{"formula": "NbCr4MoC6", "sg": "P-6m2", "xc": "PET-OMat-S (machine-learned potential)", "G_Hill [GPa]": 230.6, "Young's modulus E in the Hill approximation [GPa]": 562.0, "elastic tensor component C11 [GPa]": 581.1, "elastic tensor component C12 [GPa]": 155.3, "elastic tensor component C13 [GPa]": 199.6, "elastic tensor component C33 [GPa]": 754.7}
{"formula": "Sn3As4", "sg": "P-43m", "xc": "PBEsol", "G_Hill [GPa]": 23.03, "Young's modulus E in the Hill approximation [GPa]": 58.57, "elastic tensor component C11 [GPa]": 62.83, "elastic tensor component C12 [GPa]": 32.69, "elastic tensor component C44 [GPa]": 30.61}
{"formula": "WSiO4", "sg": "I-4m2", "xc": "PBE", "G_Hill [GPa]": 26.28, "Young's modulus E in the Hill approximation [GPa]": 69.89, "maximum zone-centre phonon frequency ω_max of the modelled cell [1/cm]": 1115, "Voigt-Reuss-Hill Poisson ratio ν_VRH": 0.330}
{"formula": "Si8C7Ge", "sg": "Pm", "xc": "PET-OMat-S (machine-learned potential)", "G_Hill [GPa]": 144.2, "Young's modulus E in the Hill approximation [GPa]": 340.2}
{"formula": "ordered Ba0.5Ca0.5FCl", "sg": "P4mm", "xc": "SevenNet-0 (machine-learned potential)", "G_Hill [GPa]": 15.33, "Young's modulus E in the Hill approximation [GPa]": 41.33, "elastic tensor component C11 [GPa]": 75.27, "elastic tensor component C12 [GPa]": 27.51, "elastic tensor component C13 [GPa]": 35.32, "elastic tensor component C33 [GPa]": 60.91}
{"formula": "InBNP", "sg": "P3m1", "xc": "PBE", "remark": "doubtful", "G_Hill [GPa]": 73.43, "Young's modulus E in the Hill approximation [GPa]": 183.9, "elastic tensor component C11 [GPa]": 230.6, "elastic tensor component C12 [GPa]": 62.98, "elastic tensor component C13 [GPa]": 48.42, "elastic tensor component C33 [GPa]": 346.5}
{"formula": "TiWCN", "sg": "R3m", "xc": "PET-MAD-S 1.6 (machine-learned potential)", "G_Hill [GPa]": 137.3, "Young's modulus E in the Hill approximation [GPa]": 350.6, "elastic tensor component C11 [GPa]": 421.4, "elastic tensor component C12 [GPa]": 155.8, "elastic tensor component C13 [GPa]": 193.7, "elastic tensor component C33 [GPa]": 435.8}
{"formula": "hexagonal-diamond Ge", "sg": "P63/mmc", "xc": "optB86b-vdW", "G_Hill [GPa]": 40.71, "Young's modulus E in the Hill approximation [GPa]": 100.0, "elastic tensor component C11 [GPa]": 120.2, "elastic tensor component C12 [GPa]": 35.03, "elastic tensor component C13 [GPa]": 24.91, "elastic tensor component C33 [GPa]": 142.0, "measured": "Ge (Fd-3m): shear modulus = 55 GPa (polycrystal, 298 K); Ge (diamond, Fd-3m): Young's modulus = 137.1 GPa (single crystal, in the (111) plane)"}
{"formula": "HfSiO", "sg": "P4/nmm", "xc": "PBE+D3(BJ)", "G_Hill [GPa]": 119.4, "Young's modulus E in the Hill approximation [GPa]": 295.8, "elastic tensor component C11 [GPa]": 328.2, "elastic tensor component C12 [GPa]": 116.7, "elastic tensor component C13 [GPa]": 89.44, "elastic tensor component C33 [GPa]": 462.3}
{"formula": "ordered Sc0.75Ga0.25N", "sg": "P4/mmm", "xc": "PBE", "G_Hill [GPa]": 139.8, "Young's modulus E in the Hill approximation [GPa]": 338.6, "elastic tensor component C11 [GPa]": 398.0, "elastic tensor component C12 [GPa]": 61.71, "elastic tensor component C13 [GPa]": 123.4}
{"formula": "ordered Si0.5Ge0.5", "sg": "Cm", "xc": "PBEsol", "G_Hill [GPa]": 56.62, "Young's modulus E in the Hill approximation [GPa]": 137.9}
{"formula": "In4CN3", "sg": "Pm-3m", "xc": "PET-MAD-S 1.6 (machine-learned potential)", "G_Hill [GPa]": 90.00, "Young's modulus E in the Hill approximation [GPa]": 230.4, "elastic tensor component C11 [GPa]": 270.0, "elastic tensor component C12 [GPa]": 126.7, "elastic tensor component C44 [GPa]": 104.8, "Voigt-Reuss-Hill Poisson ratio ν_VRH": 0.280}
{"formula": "ordered Ta0.4Nb0.6C", "sg": "R-3m", "xc": "PET-OMAD-S (machine-learned potential)", "G_Hill [GPa]": 142.0, "Young's modulus E in the Hill approximation [GPa]": 365.3, "elastic tensor component C11 [GPa]": 466.8, "elastic tensor component C12 [GPa]": 174.9, "elastic tensor component C13 [GPa]": 215.1, "elastic tensor component C33 [GPa]": 419.8}
{"formula": "Hf4Cr2BN", "sg": "P-3m1", "xc": "MACE-MPA-0 (machine-learned potential)", "G_Hill [GPa]": 41.74, "Young's modulus E in the Hill approximation [GPa]": 109.6, "elastic tensor component C11 [GPa]": 172.7, "elastic tensor component C12 [GPa]": 84.15, "elastic tensor component C13 [GPa]": 54.30, "elastic tensor component C33 [GPa]": 154.8}
{"formula": "ordered HgS0.5Se0.25Te0.25", "sg": "P3m1", "xc": "PBE", "remark": "doubtful", "G_Hill [GPa]": 11.16, "Young's modulus E in the Hill approximation [GPa]": 30.74, "elastic tensor component C11 [GPa]": 56.26, "elastic tensor component C12 [GPa]": 38.84, "elastic tensor component C13 [GPa]": 28.73, "elastic tensor component C33 [GPa]": 71.37}
{"formula": "SbGa3N4", "sg": "Pm", "xc": "GFN1-xTB (tight binding)", "G_Hill [GPa]": 34.65, "Young's modulus E in the Hill approximation [GPa]": 93.78, "Voigt-Reuss-Hill Poisson ratio ν_VRH": 0.353, "longitudinal wave velocity of the polycrystalline aggregate [km/s]": 5.028, "transverse wave speed cT in a polycrystalline solid [km/s]": 2.395, "elastic-constant Debye temperature TD [K]": 338.5}
{"formula": "HfVN2", "sg": "P-6m2", "xc": "PET-OMAD-S (machine-learned potential)", "G_Hill [GPa]": 142.3, "Young's modulus E in the Hill approximation [GPa]": 364.2, "elastic tensor component C11 [GPa]": 489.6, "elastic tensor component C12 [GPa]": 171.2, "elastic tensor component C13 [GPa]": 157.1, "elastic tensor component C33 [GPa]": 524.4}
{"formula": "Y3Sc2AlN6", "sg": "P3m1", "xc": "MACE-MPA-0 (machine-learned potential)", "G_Hill [GPa]": 115.8, "Young's modulus E in the Hill approximation [GPa]": 287.9, "elastic tensor component C11 [GPa]": 345.0, "elastic tensor component C12 [GPa]": 122.8, "elastic tensor component C13 [GPa]": 90.37, "elastic tensor component C33 [GPa]": 383.2}
{"formula": "ordered Sc0.8Al0.2N", "sg": "R-3m", "xc": "PET-OMAD-S (machine-learned potential)", "G_Hill [GPa]": 154.5, "Young's modulus E in the Hill approximation [GPa]": 371.6, "elastic tensor component C11 [GPa]": 427.8, "elastic tensor component C12 [GPa]": 104.5, "elastic tensor component C13 [GPa]": 93.50, "elastic tensor component C33 [GPa]": 437.4}
{"formula": "TiZrMoSi6", "sg": "P2", "xc": "PET-MAD-S 1.6 (machine-learned potential)", "G_Hill [GPa]": 122.3, "Young's modulus E in the Hill approximation [GPa]": 289.8, "Voigt-Reuss-Hill Poisson ratio ν_VRH": 0.185, "longitudinal wave velocity of the polycrystalline aggregate [km/s]": 7.838, "transverse wave speed cT in a polycrystalline solid [km/s]": 4.873, "elastic-constant Debye temperature TD [K]": 656.4}
{"formula": "Zr3GeO8", "sg": "Cmmm", "xc": "MACE-MPA-0 (machine-learned potential)", "G_Hill [GPa]": 83.97, "Young's modulus E in the Hill approximation [GPa]": 218.2, "Voigt-Reuss-Hill Poisson ratio ν_VRH": 0.299, "longitudinal wave velocity of the polycrystalline aggregate [km/s]": 7.443, "transverse wave speed cT in a polycrystalline solid [km/s]": 3.984, "elastic-constant Debye temperature TD [K]": 572.3}
{"formula": "wurtzite AlSb", "xc": "PET-MAD-S 1.6 (machine-learned potential)", "G_Hill [GPa]": 27.20, "Young's modulus E in the Hill approximation [GPa]": 69.44, "elastic tensor component C11 [GPa]": 93.34, "elastic tensor component C12 [GPa]": 36.87, "elastic tensor component C13 [GPa]": 24.88, "elastic tensor component C33 [GPa]": 106.2, "measured": "AlSb (F-43m): shear modulus = 32.5 GPa (isotropic average); AlSb (zincblende, F-43m): Young's modulus = 79.4 GPa (isotropic polycrystal average)"}
{"formula": "TaMo7", "sg": "P2/m", "xc": "EAM (force field)", "G_Hill [GPa]": 117.0, "Young's modulus E in the Hill approximation [GPa]": 304.9}
{"formula": "ordered InP0.5Sb0.5", "sg": "R3m", "xc": "PET-OMat-S (machine-learned potential)", "G_Hill [GPa]": 20.62, "Young's modulus E in the Hill approximation [GPa]": 53.43, "elastic tensor component C11 [GPa]": 75.36, "elastic tensor component C12 [GPa]": 27.68, "elastic tensor component C13 [GPa]": 24.89, "elastic tensor component C33 [GPa]": 86.52}
{"formula": "Ga3As2P", "sg": "P3m1", "xc": "GFN1-xTB (tight binding)", "G_Hill [GPa]": 31.59, "Young's modulus E in the Hill approximation [GPa]": 80.76, "elastic tensor component C11 [GPa]": 108.0, "elastic tensor component C12 [GPa]": 41.12, "elastic tensor component C13 [GPa]": 33.65, "elastic tensor component C33 [GPa]": 113.5}
{"formula": "KVSe2", "sg": "C2/c", "xc": "MACE-MPA-0 (machine-learned potential)", "remark": "doubtful: it relaxed to a cell whose proportions differ from the given one's by over 8%", "G_Hill [GPa]": 6.80, "Young's modulus E in the Hill approximation [GPa]": 17.75}
{"formula": "Ti3Nb2N5", "sg": "R-3m", "xc": "PET-MAD-S 1.6 (machine-learned potential)", "G_Hill [GPa]": 126.7, "Young's modulus E in the Hill approximation [GPa]": 326.1, "elastic tensor component C11 [GPa]": 411.4, "elastic tensor component C12 [GPa]": 146.5, "elastic tensor component C13 [GPa]": 202.8, "elastic tensor component C33 [GPa]": 368.3}
{"formula": "YInO3", "sg": "R32", "xc": "MACE-MPA-0 (machine-learned potential)", "G_Hill [GPa]": 55.31, "Young's modulus E in the Hill approximation [GPa]": 147.1, "elastic tensor component C11 [GPa]": 239.9, "elastic tensor component C12 [GPa]": 125.7, "elastic tensor component C13 [GPa]": 102.1, "elastic tensor component C33 [GPa]": 180.8}
{"formula": "Na6Te2O8FCl", "sg": "Fm-3m", "xc": "SevenNet-l3i5 (machine-learned potential)", "G_Hill [GPa]": 13.92, "Young's modulus E in the Hill approximation [GPa]": 36.19, "elastic tensor component C11 [GPa]": 46.19, "elastic tensor component C12 [GPa]": 22.03, "elastic tensor component C44 [GPa]": 15.31, "Voigt-Reuss-Hill Poisson ratio ν_VRH": 0.300}
{"formula": "CaPt2", "sg": "Fd-3m", "case": "cell parameters taken from CaAl2", "xc": "PET-OMat-S (machine-learned potential)", "G_Hill [GPa]": 33.20, "Young's modulus E in the Hill approximation [GPa]": 86.47, "elastic tensor component C11 [GPa]": 108.2, "elastic tensor component C12 [GPa]": 55.32, "elastic tensor component C44 [GPa]": 38.67, "Voigt-Reuss-Hill Poisson ratio ν_VRH": 0.302}
{"formula": "Ti4NbN5", "sg": "R-3m", "xc": "SevenNet-0 (machine-learned potential)", "G_Hill [GPa]": 118.8, "Young's modulus E in the Hill approximation [GPa]": 311.8, "elastic tensor component C11 [GPa]": 435.6, "elastic tensor component C12 [GPa]": 178.4, "elastic tensor component C13 [GPa]": 225.2, "elastic tensor component C33 [GPa]": 363.8}
{"formula": "Sc2CaZrO6", "sg": "R3", "xc": "SevenNet-l3i5 (machine-learned potential)", "G_Hill [GPa]": 66.20, "Young's modulus E in the Hill approximation [GPa]": 172.8, "elastic tensor component C11 [GPa]": 266.6, "elastic tensor component C12 [GPa]": 130.7, "elastic tensor component C13 [GPa]": 91.09, "elastic tensor component C33 [GPa]": 197.8}